Computed values

When polar orthorhombic (Pca21) Hf0.5Zr0.5O2 with Sn on 6.25% of the cation sites ((111) film at 0% biaxial strain, one quasi-random Hf15Zr15Sn2O64 cell, uniform polarization reversal with oxygen crossing the cation planes, through Pbcm) is calculated with PBEsol (remark: the same calculation in r2SCAN+rVV10 missed its lab check; real films switch at far lower fields), the intrinsic coercive field from the path's steepest slope (forward) is 15.6 MV/cm and the intrinsic coercive field from the path's steepest slope (backward) is 16.1 MV/cm. When rhenium diffusing interstitially in orthorhombic rhodium silicide (#62) (axes b < a < c) is calculated with RPBE on r²SCAN geometries (remark: not checked against measurements), the migration barrier (along [010]) is 1.34 eV, the migration barrier (within the (001) plane) is 2.20 eV, the migration barrier (in all three dimensions) is 2.35 eV, the solution energy at the highest saddle (against bulk Re) is 5.11 eV, the energy of the true interstitial above the lowest form, where it takes a host atom's site is 0.35 eV and the migration barrier as a true interstitial, never resting on a host atom's site is 0.99 eV. When an ordered monolayer of the amine C8H19N (R-NH2 → RNH2*, R = octyl) on bare Au(111) is calculated with rev-vdW-DF2 (remark: not checked against measurements; without the herringbone reconstruction; a small difference, which magnifies errors; at one density or more, not every molecule is bonded to the surface), the reaction energy per added molecule (on going from 3.92 to 4.58 per nm², negative if favourable) is -0.4 eV and the reaction energy per added molecule (on going from 4.58 to 5.49 per nm², negative if favourable) is -1.7 eV. We ran ωB97M-V/SMD//B3LYP-D4 on H3PO4-mediated Si–N bond cleavage in the Si(NH2)2(OH)-NHSiH3 cluster model of SiN_x in water (2 further explicit waters, etchant at 1 mol/L, associative path) (remark: this method missed its lab check; the change with temperature is unreliable; probably overstates the barrier, as another protonated group would leave first; another path, with a much lower barrier, may be taken instead; ωB97M-V's Si-N barriers are far below those from measured etch rates) and found that its Gibbs energy barrier at 80 °C (largest rise from the reactants or any minimum reached first) is 47.2 kJ/mol, its log10 of the Eyring rate per bond in s⁻¹ (80 °C, 1 mol/L of etchant) is 5.9, its Gibbs energy barrier at 160 °C (largest rise from the reactants or any minimum reached first) is 49.0 kJ/mol and its log10 of the Eyring rate per bond in s⁻¹ (160 °C, 1 mol/L of etchant) is 7.0. When a C atom (in C8H13Pt; bonded to 3 C and Pt) of the adsorbed product of the step Pt(MeCp)Me3 → Pt(MeCp)Me2* + Me* on bare Al(111) (coverage 0.91 per nm²) is calculated with r²SCAN on r²SCAN+rVV10 geometries (remark: the product may have lower forms), the Bader charge of C (ground state) is -0.07 e. When H3PO4-mediated aqueous Si-O bond scission in Si(OH)3-OSi(CH3)3, modelling a silylated oxide or a low-k film (3 further explicit waters, etchant at 1 mol/L, an alternative to the lowest path found, associative path) is calculated with PBE0-D3(BJ)/SMD//B3LYP-D4 (remark: this method missed its lab check), the Gibbs energy barrier at 25 °C (largest rise from the reactants or any minimum reached first) is 73.3 kJ/mol. We ran rev-vdW-DF2 on the reaction Pt(PF3)2* → Pt(PF3)* + PF3* on Si-terminated PtSi(011) (axes b < a < c) precovered with 10.1 Si per nm² (1.58 nm² cell) (remark: this method missed its lab check on clean surfaces' barriers) and found that its activation barrier from the adsorbed reactant is 0.49 eV and its reverse activation barrier from the separately adsorbed products is 0.25 eV. When an orthorhombic (Pca2_1) Hf0.5Zr0.5O2(001) ferroelectric capacitor with W(110) electrodes at zero bias (8 cation planes thick, ordered alloy, bcc W strained to fit the film, abrupt single-domain model, polarization counted from cubic fluorite, with Ti in place of the metal of the electrode's first plane at its top interface, polarized toward the top interface) is calculated with TASK on r²SCAN+rVV10 geometries (remark: not checked against measurements; a band edge is near the Fermi level in r2SCAN+rVV10, so carriers may spill into the film; electrons in the film probably pin an interface's barrier), the shift of the top interface's electron barrier from the unmodified interface's is -2.10 eV. We ran transition-state theory with Eckart tunneling on PBE0-D3(BJ)//ωB97X-D3(BJ) on the abstraction reaction O + Ir(Me-amd)(CO)2 → OH + Ir(CH3NC(CH2)NCH3)(CO)2 (gas phase) (Me-amd: N,N'-dimethylacetamidinate) (remark: not checked against measurements; overstated, as the saddle lies below the reactants) and found that its log10 of the rate constant in cm³ molecule⁻¹ s⁻¹ (100 °C, high-pressure limit) is -11.0, its log10 of the rate constant in cm³ molecule⁻¹ s⁻¹ (200 °C, high-pressure limit) is -11.5, its log10 of the rate constant in cm³ molecule⁻¹ s⁻¹ (300 °C, high-pressure limit) is -11.8 and its log10 of the rate constant in cm³ molecule⁻¹ s⁻¹ (400 °C, high-pressure limit) is -12.0. We ran r²SCAN+rVV10 on the band of the O-H stretch of weakly hydrogen-bonded OH bonded to Si (3 modes per cell) at the reacting site after the step O-MoCl4* + BEt3 → O-MoEtCl3* + BEt2Cl (earlier: MoCl5 binds at O-H and loses Cl as HCl) on α-cristobalite SiO2(101) surface with 4.9 single silanol groups per nm² (1.6 nm² cell) (remark: such values missed their lab check in r2SCAN+rVV10; the product may have lower forms) and found that its harmonic wavenumber of the band's lowest mode is 3721 cm-1 and its harmonic wavenumber of the band's highest mode is 3763 cm-1. We ran optB88-vdW//rev-vdW-DF2 on SiHI2 adsorbed on the silicon-terminated (112) face of tetragonal MoSi2 already covered with 6.5 bromine atoms per square nanometer (1.24 nm² cell) (remark: the same calculation in rev-vdW-DF2 missed its lab check on clean surfaces; the surface itself rearranges; the layer rearranges into a higher form than its reference, and a lower one may exist; an adsorbed state may be short-lived; the layer has a lower arrangement that the search missed) and found that its change in adsorption energy from the clean surface (positive if weaker) is 1.09 eV. When an oxygen-for-phosphorus substitution neighboring hydrogen in an interstitial position in zinc-blende indium(III) phosphide (#216) (charge +2, Cs symmetry, atom: the defect's O, with 1 H and 2 In as neighbours) is calculated with r²SCAN (remark: the structure may be metastable in r2SCAN), the single-atom (Einstein) wavenumber (stiffest axis, with all other atoms held) is 896 cm-1, the single-atom (Einstein) wavenumber (middle axis, with all other atoms held) is 340 cm-1 and the single-atom (Einstein) wavenumber (softest axis, with all other atoms held) is 216 cm-1.